According to HSE06 on r²SCAN geometries, an O atom (bonded to 4 In; 3.68 Å from the defect) at an O vacancy holding two H (charge +2; as one H on metal and a hydroxyl; the missing O was bonded to 4 In; nearest metals In at 2.0 Å, In at 2.3 Å, In at 2.4 Å, In at 2.9 Å and In at 4.0 Å) in In$_{2}$O$_{3}$ in the amorphous phase (remark: such values missed their lab check; a learned potential made the glass) has a quadrupole coupling C_Q of ¹⁷O of 3.73 MHz.
According to rev-vdW-DF2, CH3O adsorbed on Ru(10-15) precovered with 1.8 acac per nm² (1.69 nm² cell, acac: acetylacetonate) (remark: this method missed its lab check on clean surfaces) has a formation energy (against CH4(g), H2O(g) and H2(g)) of -0.28 eV.
At the ωB97M-V//ωB97X-D3(BJ) level, the product complex of the gas-phase ligand exchange Mo((CH3)3CN)2(N(CH3)2)2 + BH3 → MoH((CH3)3CN)2(N(CH3)2) + BH2N(CH3)2 (singlet) (remark: not checked against measurements) shows an enthalpy at 298 K relative to the separated reactants of -224.8 kJ/mol.
At the PBE0-D3(BJ) on r²SCAN+rVV10 geometries level, the reaction Ta-O + CH3OH → Ta-OCH3 + H-O of one molecule with one Ta-O bond in Ta$_{2}$O$_{5}$ glass (at one 1.9 Å bond picked for a low transition state, with the attacked Ta bonded to 6 O, and the leaving O to 2 Ta at an angle of 130° to the bond) (remark: not checked against measurements; a learned potential made the glass; other bonds change too; the search is unsure in glasses with a metal) shows an energy of the molecule beside the bond before it reacts (relative to the free gas and the empty glass) of -0.21 eV.
At the r²SCAN on HSE06 geometries level, Y on La's site in hexagonal La2O3 (P-3m1) (charge +1, spin 1/2, about C1 symmetry, nucleus: La with 7 O at 2.30 to 2.85 Å, 2.85 Å from the atom with the most spin) shows a net spin on the atom (in its Voronoi cell) of 0.000 electrons.
At the rev-vdW-DF2//r²SCAN+rVV10 level, the reaction Mg* + CH3CN(g) → Mg(CH3CN)* at a top Mg atom (originally bonded to 5 F) on (110) MgF$_{2}$ surface (1.58 nm² cell) (remark: not checked against measurements) shows a reaction energy of the ligand's uptake of -1.12 eV.
At the DFT-r2SCAN level, an extra Co atom in amorphous SiOₓ with x = 1.75 (charge +1, mean over cells) (remark: the glass is a bond-switching model) shows a net spin moment (at the start of migration) of 2 μB, a distance from Co to its nearest atom (at the start of migration) of 2.01 Å and a strain energy of the glass (at the start of migration) of 0.52 eV.
At the DFT-HSE06 level, As at the Si position complexed with a Si vacancy (As$_{Si}$–V$_{Si}$) in quartz (silica) (P3$_{2}$21) (in its lowest form at each charge) (remark: depends on the cell's size; not checked against measurements) shows a relaxation volume (charge 0) of -18.1 Å³.
According to rev-vdW-DF2, the band of the bend of NH bonded to C and two Co (mixed with the bend of CH bonded to two C; the highest in wavenumber of 3 such; one mode per cell) at the reacting site after the step aniline → NHPh* + H* (aniline dissociates at a bond to H) on pristine Co(0001) (0.8 nm² cell) (remark: not checked against measurements; the product may have lower forms) has an infrared intensity (per cell, field normal to the surface) of 0.4 km/mol.
At the HSE06 ΔSCF on r²SCAN geometries level, a Ga atom (with a share of the trapped electrons; neighbours O at 1.91, 1.93 and 2.02 Å; nearest metal Ga at 2.40 Å; 1.63 Å from the defect) at an O vacancy holding one H (charge -1; as H on metal; the missing O was bonded to 3 Ga; nearest metals Ga at 1.6 Å, Ga at 1.9 Å, Ga at 2.1 Å, Ga at 3.2 Å and Ga at 3.4 Å) in amorphous Ga2O3 (remark: not checked against measurements; a learned potential made the glass; metals trap two of the electrons; without the cell's charged background, about 0.2 eV higher per unit of positive charge) shows a core-level Ga 2p binding-energy shift (relative to its element's mean in the defect-free film) of -0.41 eV.
At the HSE06 on r²SCAN geometries level, an O atom (bonded to 1 In, 1 Ga and 1 Zn; 3.17 Å from the defect) at an O vacancy (charge +2; the missing O was bonded to 2 Ga and 1 Zn; nearest metals Zn at 2.1 Å, Ga at 2.3 Å, Ga at 2.9 Å, Ga at 3.0 Å and Zn at 3.7 Å) in amorphous In-Ga-Zn-O (In:Ga:Zn = 1:2:1) (remark: such values missed their lab check; a learned potential made the glass; the sign means little, as η is near 1) shows a quadrupole coupling C_Q of ¹⁷O of -5.31 MHz.
According to r²SCAN+rVV10, a rearranged form of bare β-Si3N4(0001), after adsorbing 9.3 HF per nm² (1.50 nm² cell) (remark: a rebuilt layer, which a real surface needn't reach) has a mean Bader charge before the modification (lifted surface Si bonded to 3 F of the added atoms) of 3.07 e, a mean Bader charge after the modification (lifted surface Si bonded to 3 F of the added atoms) of 3.34 e, a mean length of the intact back bonds to N before the modification (lifted surface Si bonded to 3 F of the added atoms) of 1.661 Å and a mean length of the intact back bonds to N after the modification (lifted surface Si bonded to 3 F of the added atoms) of 1.899 Å.
According to RPBE, N diffusion along the coincidence-site-lattice interface between Mo(110) and Ta-terminated WC-structured TaN(0001) (matched at 15:14 surface cells, rotated by 0.4°, TaN strained by 1.4% and -0.7%) (remark: the same calculation in r2SCAN missed its lab check; an idealized interface) has a migration barrier of the interstitial N (along [-111]) of 2.28 eV and a migration barrier of the interstitial N (along [1-12]) of 2.28 eV.
According to DFT-HSE06, F at the O position complexed with La at the Hf position (F$_{O}$–La$_{Hf}$) in ordered Hf$_{0.5}$Zr$_{0.5}$O$_{2}$ (Pc) (polar orthorhombic phase, Hf and Zr in alternate (001) planes, charge +1, spin 1/2, on the O site with 1 Hf and 2 Zr at a mean 2.11 Å, about C1 symmetry, nucleus: O with 1 O at 2.07 Å, 2 Hf at 2.20 to 2.25 Å and 2 Zr at 2.21 to 2.35 Å, 2.07 Å from the atom with the most spin) (remark: a lower, rearranged state exists) has a principal ¹⁷O hyperfine value (smallest in size) of -5.45 MHz, a principal ¹⁷O hyperfine value (middle in size) of -5.84 MHz, a principal ¹⁷O hyperfine value (largest in size) of -206 MHz and a core-polarization part of the isotropic ¹⁷O hyperfine coupling of 57.4 MHz.
According to r²SCAN ΔSCF, the metal atom (of those within 4 Å) whose 1s level changes most at an O vacancy (charge +2) in amorphous Ga-Zn oxide (Ga:Zn = 2:1) (remark: not checked against measurements; a learned potential made the glass; some sites include a lasting rearrangement of the glass) has a scatter (1σ) of the core-level Ga 2p binding-energy shift (over 22 sites where that is Ga) of 0.32 eV and a scatter (1σ) of the core-level Zn 2p binding-energy shift (over 12 sites where that is Zn) of 0.41 eV.
According to DFT-r2SCAN, a Zn atom (neighbours O at 1.94, 1.95 and 1.98 Å; H at 1.64 Å; nearest metal Zn at 2.59 Å; 1.64 Å from the defect) at interstitial H (charge -1; as H on metal; nearest metals Zn at 1.6 Å, Zn at 1.7 Å, Zn at 2.4 Å, Zn at 2.4 Å and Zn at 3.0 Å) in amorphous Ga-Zn-O with Ga:Zn = 1:5 (remark: such values missed their lab check; a learned potential made the glass; usually not the lowest form at this charge) has a quadrupole coupling C_Q of ⁶⁷Zn of 14.5 MHz and a field-gradient asymmetry η of 0.21.